r2SCAN+rVV10 run on triclinic MgSO3·5H2O (P1, triclinic) finished: bulk modulus = 33 GPa
r2SCAN+DMFT at 600 K with a fixed double counting, paramagnetic run on cubic CuPt6Fe (Fm-3m, cubic), double counting: fixed, bands: r2scan, kelvin: 600 finished: paramagnet's gap by DMFT = 0.0 eV, paramagnet's largest lasting local moment along one axis by DMFT = 2.81 μB, largest instantaneous local moment along one axis by DMFT = 2.99 μB
r²SCAN run on tetragonal InCo2Ti2(111) surface (P4/mbm, tetragonal) finished: surface energy = 1.8 J/m2
r2SCAN+rVV10 run on rhombohedral LaBN2 (R-3c, rhombohedral) finished: formation energy = -1.6 eV/atom
G₀W₀@HSE06 run on triclinic Ga3CsTe8Cl12 (P1, triclinic), start: HSE06 finished: least direct gap by G0W0 from HSE06 = 2.37 eV, excess of the least direct gap over the band gap by G0W0 from HSE06 = 0.00 eV
r2SCAN+DMFT at 600 K with a fixed double counting run on hexagonal Mn5Si3C (P6_3/mcm, hexagonal), double counting: fixed, bands: r2scan, kelvin: 600 finished: magnetic ions' share of the states at the poorer edge of the gap by DMFT, taken as 0 if there is no gap or a wide band sets it = 0.00 %
r2SCAN+rVV10 run on cubic BeHgO2 (I2_13, cubic) finished: net magnetic moment = 0.0 μB/atom
r²SCAN run on BaSm2CuO5 (P4/mbm) finished: formation energy = -2.9 eV/atom
HSE06 run on rhombohedral BeSiN2 (R32, rhombohedral) finished: calculated least direct gap = 5.02 eV, density = 2.68 g/cm³, energy above competing phases = 147 meV/atom; vs observed: BeSiN2 (wurtzite, P63mc): density = 3.12 g/cm³ (pycnometric)
r²SCAN run on tetragonal BeCo2Ti (P4/mmm, tetragonal) finished: formation energy = -0.3 eV/atom
r²SCAN run on orthorhombic Pd3Co5 (Cmmm, orthorhombic) finished: largest atomic moment = 2.15 μB, magnetisation = 1.23 T, size of the spin polarisation at Fermi level = 71 %, lead of parallel spins over the best other order = 54 meV per magnetic atom
r²SCAN run on Al2MgSe4 spinel finished: mass that the first step gives off as Se = 60.1 %
the RPA on the spins' coupling (on r2SCAN+U's orbitals) run on Fe2Ge2O3Cl8 (P-3) finished: lead of parallel spins by the RPA = -399 meV per magnetic atom, coupling across one anion by the RPA = -133.2 meV
r²SCAN run on orthorhombic MgYb2F6 (Cmce, orthorhombic) finished: formation energy = -3.9 eV/atom
r²SCAN run on cubic AlCo3Zn2S8(100) surface (P-43m, cubic), NSP calculation finished: ionization energy = 5.5 eV
r2SCAN with independent particles and G0W0's gap, at 589 nm run on ThNI (P4/nmm), gap: G0W0, wavelength: 589, thickness: 500 finished: refractive index at 589 nm, if that lies below the direct gap = 2.38, birefringence at 589 nm, if that lies below the direct gap = 0.105